K2InSbI6 (space group R3)
functional: PET-OMAD-S (machine-learned potential)
modulus of rigidity (Hill average): 2.25 GPa
polycrystalline Young's modulus (Hill): 6.32 GPa
C11: 19.22 GPa
C12: 11.96 GPa
C13: 11.65 GPa
C33: 9.95 GPa

Zr3Au2In (space group P4/mmm)
functional: r2SCAN meta-GGA
ΔH_f: -0.5 eV per atom

CaRhO₆Br (space group No. 149)
functional: DFT (PBEsol)
directionally averaged hole effective mass (harmonic mean): 1.224 mₑ
modulus of rigidity (Hill average): 54.99 GPa
polycrystalline Young's modulus (Hill): 140.7 GPa
C11: 243.3 GPa
C12: 103.9 GPa

ScGa3Al3N7 (space group Cm), -4.5% uniaxial strain along [010], other dimensions held
functional: r2SCAN meta-GGA
directionally averaged hole effective mass (harmonic mean): 0.943 mₑ
strain energy per atom: 29.16 meV atom⁻¹
tension-positive uniaxial stress: -18.52 GPa

Ir-Cu-Al compound Ir₂CuAl₄ (space group No. 166), +1% equibiaxial strain in (0001)
functional: DFT (PBEsol)
mean density of states in a window of roughly ±0.2 eV centred on E_F: 0.248 states/eV per atom
strain energy per atom: 3.128 meV atom⁻¹
half-trace of the in-plane stress tensor (compression negative): 3.515 GPa

scandium iron cobalt carbide ScFe₂CoC (space group No. 123)
functional: r²SCAN+SOC
mean density of states in a window of roughly ±0.2 eV centred on E_F: 0.929 states/eV per atom
maximum site-projected spin moment: 2.407 Bohr magnetons
largest absolute orbital contribution to an atom's magnetic moment: 0.127 Bohr magnetons

Hf₃TaS₅Te₃ (space group No. 156)
functional: PET-OMat-S (machine-learned potential)
remark: doubtful: it includes the strain energy of another functional's geometry
ΔH_f: -1.1 eV per atom

C₁₀H₆B₂F₄N₄ (space group No. 12), under 6 GPa
functional: HSE06+D3(BJ)
remark: without LO-TO splitting
highest-frequency Γ mode without LO–TO splitting: 3548 cm^-1

barium gold indium silicide Ba₂Au₄InSi₃ (space group No. 115)
functional: HSE06 hybrid DFT
remark: without LO-TO splitting
highest-frequency Γ mode without LO–TO splitting: 274 cm^-1

Ba₃Cu₆SiGe₂ (space group No. 15)
functional: HSE06 hybrid DFT
remark: doubtful: it includes the strain energy of another functional's geometry
energy per atom referenced to the C2/m-ordered phase with 67% unlike pairs: -0.182 meV atom⁻¹

Nb-Pt compound Nb₃Pt₂ (space group No. 139)
functional: PET-MAD-S 1.6 (machine-learned potential)
remark: without LO-TO splitting
highest-frequency Γ mode without LO–TO splitting: 203 cm^-1

GeSb4Se7 (space group P-3m1), +1% uniaxial strain along [1-100]
functional: SCAN+rVV10
strain energy per atom: 0.569 meV atom⁻¹
tension-positive uniaxial stress: 0.750 GPa

Zr₂PbC MAX phase
functional: DFT (PBEsol)
mean density of states in a window of roughly ±0.2 eV centred on E_F: 0.432 states/eV per atom

NiN₄H₆O₄ (space group No. 12), under 4 GPa
functional: HSE06 hybrid DFT
strong-absorption onset (α = 10 μm⁻¹): 3.912 eV
589 nm reflectivity: 10.66 %
index of refraction at 589 nm: 1.970
k (589 nm): 0.000
index of refraction at 193 nm: 1.616
k (193 nm): 0.765

C₇H₈O₂Te (space group No. 2), under uniaxial strain of -0.75% in the [010] direction
functional: HSE06+D3
maximum first-shell O–neighbour separation r_max: 1.422 angstrom
avg. transverse strain ε_T: 0.305 %

bismuth niobium telluride BiNb₂Te₃ (space group No. 164), lattice parameters set to BiSb₂Te₃ values
functional: rev-vdW-DF2
remark: doubtful: a control may not isolate what it is meant to, or may not be quite as described
mean density of states in a window of roughly ±0.4 eV centred on E_F: 0.574 states/eV per atom

RbBrCl2 (space group R-3m), +1% biaxial strain in the (0001) plane
functional: rMGGAC
CBM effective mass: 1.41 mₑ

barium strontium zirconium oxide BaSr₃Zr₄O₁₂ (space group No. 38)
functional: DFT (PBEsol)
CBM effective mass: 0.64 mₑ

Cs₂SnCl₂At₂ (space group No. 139)
functional: PET-MAD-S 1.6 (machine-learned potential)
remark: without LO-TO splitting
highest-frequency Γ mode without LO–TO splitting: 109 cm^-1

Si9C7 (space group P3m1), on the lattice of Ge9C7
functional: optB88-vdW
remark: doubtful: a control may not isolate what it is meant to, or may not be quite as described
mean density of states in a window of roughly ±0.4 eV centred on E_F: 0.173 states/eV per atom

potassium cerium silver sulfide K₂CeAg₂S₄ (space group No. 12)
functional: HSE06 hybrid DFT
computed band gap E_g: 1.4 eV

Cr-Co compound Cr₃Co (space group No. 223)
functional: HSE06 hybrid DFT
remark: doubtful: it includes the strain energy of another functional's geometry
ΔH_f: 1.0 eV per atom

HfSiO₄ (hafnium orthosilicate) (space group No. 216), under uniaxial strain of +2.4% in the [110] direction
functional: DFT (PBEsol)
computed band gap E_g: 4.9 eV
observed: unstrained HfSiO4 (amorphous): band gap = 6.0 eV

ScPS2Se2 (space group P1)
functional: TASK
directionally averaged hole effective mass (harmonic mean): 1.210 mₑ